gas-phase ligand exchange Ta((CH3)3CN)(N(CH3)2)3 + SiH2Cl2 → TaH((CH3)3CN)(N(CH3)2)2 + SiHCl2N(CH3)2 by ωB97X-D3(BJ) → Ta-N distance (reacting bond in the first reactant) 2.00 Å, Ta-N Mayer bond order (reacting bond in the first reactant) 1.06, Hirshfeld charge on the Ta in the first reactant 0.67 e, Si-H distance (reacting bond in the second reactant) 1.47 Å, Si-H Mayer bond order (reacting bond in the second reactant) 0.94, Hirshfeld charge on the Si in the second reactant 0.35 e
TS2 of HF-mediated Ta-N bond scission in aqueous solution for the TaO(OH)₂-NHTaO(OH)₂ cluster (oxidised Ta nitride surface model), 3 further explicit waters, etchant at 1 mol/L, a path on which the metal first binds the new group; at this point: Ta-N breaks and H transfer by B3LYP-D4/C-PCM → Ta-N distance (bond to the leaving group) 3.157 Å, magnitude of the imaginary frequency 41 cm-1
an intermediate of the gas-phase ligand exchange Ta(N(CH3)2)5 + SiH2Cl2 → Ta(N(CH3)2)4Cl + SiH2ClN(CH3)2, singlet, with both the old and the new bonds by ωB97X-D3(BJ) → Ta-N distance (bond that the reaction breaks) 2.33 Å, Ta-N Mayer bond order (bond that the reaction breaks) 0.40, Si-Cl distance (bond that the reaction breaks) 2.21 Å, Si-Cl Mayer bond order (bond that the reaction breaks) 0.78, Ta-Cl distance (bond that the reaction forms) 2.64 Å, Ta-Cl Mayer bond order (bond that the reaction forms) 0.49
product complex of the gas-phase ligand exchange Ta((CH3)3CN)(N(CH3)2)3 + SiH2Cl2 → Ta((CH3)3CN)(N(CH3)2)2Cl + SiH2ClN(CH3)2, multiplicity = 1 by ωB97X-D3(BJ) → Ta-N distance (bond that the reaction breaks) 2.31 Å, Ta-N Mayer bond order (bond that the reaction breaks) 0.42, Si-Cl distance (bond that the reaction breaks) 4.78 Å, Si-Cl Mayer bond order (bond that the reaction breaks) 0.00, Ta-Cl distance (bond that the reaction forms) 2.39 Å, Ta-Cl Mayer bond order (bond that the reaction forms) 0.97